Simulation summary

In-Ga-Zn oxide (amorphous, 3:1:2 metal atomic ratio), O atom (bonded to 1 In, 1 Ga and 1 Zn; 3.14 Å from the defect) at interstitial H (charge -1; as H on metal; nearest metals Zn at 1.6 Å, Zn at 1.8 Å, Zn at 3.0 Å, Zn at 3.6 Å and Ga at 3.7 Å) by DFT (r2SCAN) (remark: such values missed their lab check; a learned potential made the glass; usually not the lowest form at this charge; includes a lasting rearrangement of the glass) → ¹⁷O quadrupolar coupling constant C_Q 5.29 MHz, electric-field-gradient (EFG) asymmetry η 0.35